Calculated properties

zinc blende InSb (F$\bar{4}$3m), point defect N$_{\mathrm{i}}$ / DD-RSH-CAM / d$_{min}$(N–Sb), q = +1 2.05 angstrom / d$_{min}$(N–Sb), q = 0 2.00 angstrom